DFT results

formula	system	theory	remark	r_min(Ca–O), charge state q = +2 [Å]	Δr(Ca) from the lattice site, q = +2 [Å]
B4 zinc oxide	Ca-for-Zn substitution	DD-RSH-CAM	this charge state isn't settled	2.12	0.80